Simulation summary

hexagonal Fe3Sn in P6_3/mmc, (0001) slab, slab thickness = 4.3 Å
functional: PBE
work function: 4.5 eV

hexagonal Sn3Si3N8 in P-6, O_N (next to 3 Si), 1 out of 16
functional: PBEsol
calculated widest gap near the Fermi level: 1.003 eV
calculated gap between filled and empty levels: 0.000 eV

monoclinic LiCo2GaO4 in C2/m, (010) slab, slab thickness = 5.7 Å
functional: r²SCAN+rVV10
density of states within about 0.2 eV of the Fermi level: 0.642 states/eV per atom

hcp Ag in P63/mmc, (10-10) surface, 12.3 Å film
functional: SevenNet-l3i5 (machine-learned potential)
surface energy: 0.7 J/m²
lab value: Ag (Fm-3m): mean surface energy 1.13 J/m² (solid-vapor interface)